Calculated properties

* amorphous InGaZnO4 of low density (5.24 g/cm³), In atom (bonded to 4 O; to 5 O without the defect; 2.45 Å from the defect) at an O vacancy (charge 0; the missing O was bonded to 2 In and 1 Ga; nearest metals In at 2.4 Å, In at 2.5 Å, Ga at 3.1 Å, Ga at 3.4 Å and In at 3.5 Å): LAK on r2SCAN geometries (remark: such values missed their lab check, which had only other elements; a learned potential made the glass) ¹¹⁵In NMR quadrupolar coupling parameter C_Q 328 MHz